compound  system  method  remark  calculated electronic band gap (counting any defect levels) [eV]
ZnO, layered hexagonal, buckling suppressed by constraint, Al dopant on 12.5% and compensating V_cation on 6.25% of cation sites  cell and ions relaxed to zero stress, single Zn39Al6O48 SQS cell  PBEsol  the same calculation in HSE06 missed its lab check  1.10
Zn-Si co-doped h-BN-like AlN (16.7% Zn, 16.7% Si of cation sites), constrained to be planar  lattice-matched in plane to wurtzite (0001), biaxially strained by 0%, one SQS supercell (Al32Zn8Si8N48)  r2SCAN  the same calculation in HSE06 missed its lab check  3.05
polar Pca2₁ phase of HfO2 with 6.25 cat.% Ba and 12.5 cat.% Ta  cell and ions relaxed to zero stress, single Hf26Ta4Ba2O64 SQS cell  HSE06  not checked against measurements  4.63
zinc blende GaN with Li on 2.08% of the cation sites and Si on 4.17% of the cation sites  stress-free, one quasi-random Ga45Si2LiN48 cell  r2SCAN  the same calculation in HSE06 missed its lab check  1.82